According to r²SCAN, a Sb$_{\mathrm{Nb}}$ center in NbIr (P4/mmm, no. 123) (site fraction 1/16) has a substitution energy of 1.04 eV.
At the HSE level, the (001) surface plane of Au$_{2}$Al (Pnma, no. 62) (4.4 Å slab) shows a WF of 4.63 eV.
At the HSEsol level, YPTe (P2$_{1}$/m, no. 11) shows a calculated energy band gap of 0.00 eV.
At the PET-OMat-S (machine-learned potential) level, Ti$_{2}$GaN (R3m, no. 160) shows a min. optical phonon freq. at Γ (imag. as negative) of 114.0 cm-1.